First-principles data

orthorhombic ordered W0.5Mo0.5B (Pmc21); r2SCAN; reflectance (450 nm) 55 %; reflectance (550 nm) 60 %; reflectance (633 nm) 64 %; reflectance (650 nm) 64 %
TiCuGaAl (Pmmm); r2SCAN; states at the Fermi level 0.40 per eV per atom
triclinic C17H13FN2OS (P-1); r2SCAN+rVV10 shifted to the HSE06 gap; theoretical onset above band gap 0.11 eV; onset of direct absorption at 10 per μm 2.81 eV; direct absorption at 589 nm 0.00 per μm; efficiency of an ideal solar cell 0.5 μm thick by direct absorption 9.7 %
orthorhombic Au3Ni13 (Amm2); r2SCAN; magnetisation 0.59 T; spin polarisation at Fermi level -74 %
tetragonal Li2Nb2O7Sr (I4/mmm); r2SCAN; electron mass (in the ab plane) 0.31 m_e
C10H8ClN3O4 (P-1); r2SCAN+rVV10; energy above hull 403 meV/atom; cohesive energy 4.92 eV/atom; density 1.69 g/cm³
orthorhombic Fe5Ge (Cmmm); r2SCAN; states at the Fermi level 0.54 per eV per atom
rhombohedral BaLa2Ni (R-3m); r2SCAN; field gradient Vzz (Ba) -2.79 ×10²¹ V/m²; field gradient's asymmetry (Ba) 0.00; quadrupole coupling size (Ba) 15.9 MHz; highest NQR line (Ba) 7.97 MHz; field gradient Vzz (La) 3.41 ×10²¹ V/m²; field gradient's asymmetry (La) 0.00
triclinic CoH10O16P4 (P-1); r2SCAN+U+rVV10; site moments (Co) 2.65 μB
orthorhombic AuLa2RbS4 (Cmcm); r2SCAN+rVV10; band centre from the valence band top (filled shells, Au 5d) -3.53 eV; electrons per atom (filled shells, S 3p) 4.8; band centre from the valence band top (filled shells, S 3p) -2.32 eV
tetragonal Mn7N2Sn (P4/mmm); r2SCAN; electrons per atom (filled shells, N 2p) 4.4; band centre from the Fermi level (filled shells, N 2p) -6.06 eV
tetragonal Rh5Sc2Si2Ti (P4/mbm); r2SCAN; interband ε2 (0.5 eV) 45; interband ε2 (0.75 eV) 37; interband ε2 (1 eV) 24; interband ε2 (1.25 eV) 23; interband ε2 (1.5 eV) 18; interband ε2 (2 eV) 17